First-principles data

Task: estimate the DFT-PBEsol result for K3NaSe2 (P-4m2).
Answer: C33 33.11 GPa, C44 5.44 GPa, Poisson's ratio (Voigt–Reuss–Hill average) 0.322, longitudinal sound velocity vl (polycrystalline) 3.458 km/s, speed of sound (shear waves, polycrystal) 1.771 km/s and θD from the mean sound velocity 181.8 K

Task: estimate the DFT-PBEsol result for Ta₄CN (P3̄m1, #164).
Answer: mean atomic volume 13.4 Å^3/atom

Q: What does DFT-PBEsol give for Pb₆S₅Se (P3̄m1, #164)?
A: The mean atomic volume is 26.1 Å^3/atom.

Task: estimate the DFT-PBEsol result for half-Heusler TaFeSb (F4̄3m, #216) (+1.6% biaxial strain parallel to (111)) (remark: without LO-TO splitting).
Answer: highest-frequency Γ mode without LO–TO splitting 280 cm^-1

Q: What does r2SCAN-L give for AgAuIn₂ (P4/mmm, #123) (pressurized to 10 GPa)?
A: The mean atomic volume is 19.0 Å^3/atom.

Q: What does r2SCAN+rVV10 give for Al3Pb (Pm-3m) (remark: doubtful)?
A: The electronic density of states near the Fermi level (within about 0.4 eV) is 0.463 states/eV per atom.

Task: estimate the DFT-PBEsol result for ordered Cs₀.₂₅K₀.₇₅Cl (Cmmm, #65) (+1.5% biaxial strain parallel to (010)).
Answer: calculated Eg^dir 4.847 eV

Task: estimate the HSEsol result for rhombohedral vanadium(III) oxide (biaxially strained by -3.6% in the (101̄0) plane, cell otherwise fixed).
Answer: magnetic moment per atom 0.80 Bohr magnetons per atom

Task: estimate the HSEsol+SOC result for CaHOBr (P6₃mc, #186).
Answer: calculated Eg^dir 5.530 eV

Task: estimate the DFT-HSE06 result for Ti₂InN (R3̄m, #166) (in the Hf₂InN lattice).
Answer: electronic density of states near the Fermi level (within about 0.2 eV) 0.462 states/eV per atom and average band velocity magnitude at EF 3.652 10⁵ m/s

Task: estimate the DFT-PBEsol result for CaMn₂NAs (Cmcm, #63) (remark: not the ground state).
Answer: magnetic moment per atom 0.45 Bohr magnetons per atom

Task: estimate the PBEsol+SOC result for ordered LuP₀.₇₅Sb₀.₂₅ (Cmmm, #65).
Answer: electronic density of states near the Fermi level (within about 0.2 eV) 0.135 states/eV per atom

Q: What does MS0 give for Pb₄CdS₃Se₂ (I4mm, #107)?
A: The mean atomic volume is 26.6 Å^3/atom.

Task: estimate the DFT-HSE06 result for B19 TiPt (Pmma, #51) (biaxially strained by +2% in the (001) plane, cell otherwise fixed) (remark: without LO-TO splitting).
Answer: highest-frequency Γ mode without LO–TO splitting 230 cm^-1

Task: estimate the DFT-PBEsol result for rutile titania (remark: without LO-TO splitting).
Answer: highest-frequency Γ mode without LO–TO splitting 794 cm^-1
When it is measured, the highest zone-centre phonon is 24.78 THz (rutile, B2g mode, Raman scattering).

Task: estimate the rVV10 result for YTeBr (Pmmn) (remark: without LO-TO splitting).
Answer: highest-frequency Γ mode without LO–TO splitting 190 cm^-1

Task: estimate the DFT-PBEsol result for WTiSi (Pmmn, #59).
Answer: mean atomic volume 15.2 Å^3/atom

Task: estimate the HSE06+D3(BJ) result for Sn3S2Se4 (P3m1) (+1% uniaxial strain along [0001], other dimensions held).
Answer: lowest zone-centre optic mode frequency (negative when imaginary) 23.36 cm^-1

Task: estimate the DFT-r2SCAN result for RhLi2Ga (P4/mmm).
Answer: ρλ perpendicular to the c-axis 10.35 10⁻¹⁶ Ω m² and product of resistivity and electron mean free path along the c direction 13.61 10⁻¹⁶ Ω m²

Task: estimate the DFT-PBEsol result for RuRh (Pmmn).
Answer: calculated density 12.62 g/cm3, mean nearest-neighbor separation 2.638 Å, cell parameter a 2.666 Å, unit-cell parameter b 3.769 Å, lattice constant c 5.342 Å and ⟨dNN⟩ (Rh site, 12-fold coordination) 2.673 Å

Q: What does DFT-PBEsol give for KIF2 (P63/mmc)?
A: The lowest zone-centre optic mode frequency (negative when imaginary) is -29.14 cm^-1, the mean clamped-ion dielectric constant is 2.480 and the directionally averaged long-wavelength refractive index is 1.575.

Q: What does vdW-DF2 give for Pb₂CuO₂F₂ (I4/mmm, #139)?
A: The formation energy from the elements is -1.73 eV/atom.

Task: estimate the HSE12s result for Pb₃In₂O₅Se (P4/mmm, #123).
Answer: lowest zone-centre optic mode frequency (negative when imaginary) -157.8 cm^-1

Task: estimate the RPA@PBEsol result for manganese disilicide (I4/mcm, #140) (remark: doubtful: it includes the strain energy of another functional's geometry).
Answer: formation energy from the elements -0.17 eV/atom